Calculated properties

When a sheet of ZrSnS4 (P2/m) (2 layers) is calculated with hybrid DFT (HSE06), the EA is 6.15 eV.
When a Znᵢ⁰ center in Zn₂SSe (P3m1) (36-atom cell, from the pure elements) is calculated with PBEsol+D3(BJ) (remark: doubtful: it includes the strain energy of another functional's geometry), the formation enthalpy is 2.86 eV.
When a V_S⁰ center in SnSSe (I4₁md) (24-atom cell, from the pure elements) is calculated with DFT-LDA, the formation enthalpy is 1.70 eV.
When NiCu2Al3 (P-3m1) is calculated with PET-OMat-S (machine-learned potential) (remark: without LO-TO splitting), the highest phonon wavenumber at q = 0 (without LO–TO splitting) is 322 cm-1.
We ran DFT-LDA on a (112̄0)-oriented surface of In₃NAs₂ (P3m1) (4.0 Å film) and found that its surface energy is 0.40 J m⁻².
We ran PET-OMAD-S (machine-learned potential) on a (010)-oriented surface of Sn₂MgO₃ (P2₁/m) (4.0 Å film) and found that its surface energy is 0.23 J m⁻².
When a sheet of Sb2S3 (C2/m) (1 layer) is calculated with PBE+D3(BJ), the ΔHf is -0.30 eV per atom.
When a (100)-oriented surface of NiPdGeSi (Pmn2₁) (3.5 Å film) is calculated with PW91, the electron work function is 4.69 eV.
When a 2D sheet of Ge₂NBr (Pmn2₁) (1 layer) is calculated with PBE0@PBE, the calculated VBM–CBM gap is 2.24 eV.
When PbBa₂As₂ (Cmc2₁) is calculated with DFT (PBEsol), the mean atomic volume is 33.3 Å^3/atom.
When a (112̄0)-oriented surface of ZnCdTe₂ (R3m) (4.5 Å film) is calculated with DFT (PBEsol), the calculated direct band gap is 2.280 eV.
We ran DFT (r2SCAN) on MoVW₂ScHf (Cm) and found that its mean interatomic distance between molybdenum and its 6 nearest neighbouring atoms is 2.647 Å and its mean interatomic distance between vanadium and its 6 nearest neighbouring atoms is 2.651 Å.